At the HSE06 (relaxed in HSE06) level, H interstitial in 1:4:1 (In:Ga:Zn) amorphous In-Ga-Zn oxide (174-atom supercell, sample 1) (remark: a learned potential made the glass; the activation energy is too high, to judge by measurements) shows a migration energy for long-range transport measured from the global-minimum site, charge state +1 of 1.35 eV.
At the HSE06 hybrid DFT level, oxygen vacancy in 10:1:1 amorphous In-Ga-Zn oxide (In:Ga:Zn cation ratio) (177-atom supercell, sample 4) (remark: a learned potential made the glass; not checked against measurements; a lower path may be missing) shows a migration energy for long-range transport measured from the global-minimum site, charge state +2 of 1.22 eV.
According to DD-PBE0, interstitial H in loosely packed, low-density amorphous InGaZnO$_4$ (5.53 g/cm³) (168-atom supercell, sample 2) (remark: a learned potential made the glass; the activation energy is too high, to judge by measurements; the highest saddle's energy is only estimated) has a migration energy for long-range transport measured from the global-minimum site, charge state +1 of 1.42 eV.
According to DD-PBE0, oxygen vacancy in amorphous In$_2$O$_3$ (mean over samples) (remark: a learned potential made the glass; not checked against measurements) has a migration energy for long-range transport measured from the global-minimum site, charge state +2 of 1.15 eV.
At the DD-PBE0 level, oxygen vacancy in 1:3:2 amorphous In-Ga-Zn oxide (In:Ga:Zn cation ratio) (168-atom supercell, sample 4) (remark: a learned potential made the glass; not checked against measurements; corrected for the glass's own relaxation) shows a migration energy for long-range transport measured from the global-minimum site, charge state +2 of 1.67 eV.
At the r2SCAN meta-GGA level, V_O defect in amorphous In-Ga oxide, In/Ga = 1/5 (180-atom supercell, sample 5) (remark: a learned potential made the glass; not checked against measurements) shows a migration energy for long-range transport measured from the global-minimum site, charge state +2 of 1.40 eV.
At the HISS level, V_O defect in amorphous In-Ga oxide, In/Ga = 2/1 (180-atom supercell, sample 3) (remark: a learned potential made the glass; not checked against measurements) shows a migration energy for long-range transport measured from the global-minimum site, charge state +2 of 1.67 eV.
According to HSE06 (relaxed in HSE06), H interstitial in 3:1:1 (In:Ga:Zn) amorphous In-Ga-Zn oxide (168-atom supercell, sample 4) (remark: a learned potential made the glass; the activation energy is too high, to judge by measurements) has a migration energy for long-range transport measured from the global-minimum site, charge state +1 of 1.08 eV.
At the HISS level, an O vacancy in amorphous In-Ga-Zn oxide (In:Ga:Zn = 4:1:1) (174-atom sample no. 5) (remark: a learned potential made the glass; not checked against measurements; a lower path may be missing) shows a migration energy for long-range transport measured from the global-minimum site, charge state +2 of 1.70 eV.
At the HISS level, interstitial H in amorphous In-Ga-Zn oxide (In:Ga:Zn = 5:1:6) (162-atom sample no. 6) (remark: a learned potential made the glass; the activation energy is too high, to judge by measurements) shows a migration energy for long-range transport measured from the global-minimum site, charge state +1 of 1.32 eV.
According to HSE06 hybrid DFT, V_O defect in amorphous In-Zn oxide, In/Zn = 1/2 (156-atom supercell, sample 7) (remark: a learned potential made the glass; not checked against measurements; the highest saddle's energy is only estimated) has a migration energy for long-range transport measured from the global-minimum site, charge state +2 of 1.22 eV.
According to HISS, V_O defect in amorphous In-Ga oxide, In/Ga = 3/1 (mean over samples) (remark: a learned potential made the glass; not checked against measurements) has a migration energy for long-range transport measured from the global-minimum site, charge state +2 of 1.65 eV.
According to r2SCAN meta-GGA, V_O defect in amorphous Ga-Zn oxide, Ga/Zn = 1/1 (162-atom supercell, sample 5) (remark: a learned potential made the glass; not checked against measurements; a lower path may be missing) has a migration energy for long-range transport measured from the global-minimum site, charge state +2 of 1.69 eV.
At the DD-PBE0 level, H interstitial in 3:2:1 (In:Ga:Zn) amorphous In-Ga-Zn oxide (174-atom supercell, sample 8) (remark: a learned potential made the glass; the activation energy is too high, to judge by measurements) shows a migration energy for long-range transport measured from the global-minimum site, charge state +1 of 1.12 eV.
According to DD-PBE0, interstitial hydrogen in amorphous Ga$_2$O$_3$ (180-atom supercell, sample 1) (remark: a learned potential made the glass; the activation energy is too high, to judge by measurements) has a migration energy for long-range transport measured from the global-minimum site, charge state +1 of 1.54 eV.
According to HISS, H interstitial in amorphous In-Ga-O (In:Ga = 1:1) (mean over samples) (remark: a learned potential made the glass; the activation energy is too high, to judge by measurements) has a migration energy for long-range transport measured from the global-minimum site, charge state +1 of 1.63 eV.